compound  symmetry  system  method  remark  result
cubic boron arsenide  F-43m, no. 216  tungsten interstitial defect (W_i), charge state q = 0  r²SCAN  rough, as a distortion around the defect is nearly unstable  on-site force constant of W (in any direction) 29.2 eV/Å²
hydroxylated m-ZrO2(001) slab with 7.5 bridge-bonded OH per nm² of surface  -  Al atom (in CH3AlCl; bonded to C and Cl, and to 3 O of the surface) of the adsorbed product of the step O-H* + AlMe2Cl → O-AlMeCl* + CH4, θ = 0.93 nm⁻²  HSE06 ΔSCF on r²SCAN+rVV10 geometries  its lab check passed, but had no case like this; its calibration, in a metal, may not carry over; the product may have lower forms  core-level Al 2p3/2 binding energy (from the vacuum level of the adsorbate-free surface, calibrated to one measured line) 78.43 eV
polar orthorhombic (Pca21) HfO2 with In on 6.25% of the cation sites and compensating vacancies on 1.56% of the O sites  -  uniform cation-plane-crossing switching path through Pbcm (oxygen crosses), (111) film, ε_biax = 0%, one quasirandom Hf30In2O63 cell  r²SCAN  not checked against measurements  switching barrier 192.5 meV per formula unit; energy of the reversed state relative to the start, with the dopants left in place 11.7 meV per formula unit; spontaneous polarization (half the charge switched along c) 69.3 μC/cm²
isolated Co_ad on Cu(100) with a 1/4 ML N adlayer  -  -  r²SCAN+rVV10  this method missed its lab check on metal adatoms; the adatom is metastable, as it's lower once it enters or rearranges the surface; the added element's arrangement is assumed  adsorption energy from the free atom (negative if bound) -3.188 eV